| Compound | Case | Theory | d(Pt–O) for the 6 closest O atoms [Å] | Radial force constant kr between Pt and each of its 6 nearest O neighbours [eV/Å²] |
|---|---|---|---|---|
| corundum (Al2O3) | platinum at the aluminum position (PtAl), q = +1 | HSE06 | 1.98 | 16.6 |